parallel WSi₂N₄ bilayer sliding from AbBcBbA BcCaCcB to AbBcBbA CaAbAaC stacking, at 2 GPa vertical pressure, sites listed from the bottom up, capitals for anions / LDA (remark: the same calculation in r2SCAN+rVV10 missed its lab check) / shear domain wall width (Frenkel-Kontorova model): 5.89 nm